1. Te2Se (space group R3m), -3% biaxial strain in the (0001) plane, other dimensions held: HSE06+D3(BJ) theoretical direct band gap 1.046 eV
2. indium niobium oxide InNbO4 (space group I4_1/a, no. 88): vdW-DF3-opt1 theoretical direct band gap 2.341 eV
3. Hf3PtS3Se5 (space group P3m1, no. 156), -2% biaxial strain in the (0001) plane: rev-vdW-DF2 (remark: doubtful: the gap is so narrow that the bands may be crossed or inverted) theoretical direct band gap 1.073 eV
4. Ag2AlAsS4 (space group P1, no. 1): HLE17 theoretical direct band gap 1.961 eV